Formula	Space group	Method	Polycrystalline longitudinal elastic wave velocity vl [km/s]	Polycrystalline transverse sound velocity [km/s]	ΘD (elastic) [K]
cubic FeRuSr2O6	Fm-3m, No. 225	MACE-MPA-0 (machine-learned potential)	6.769	3.567	511.0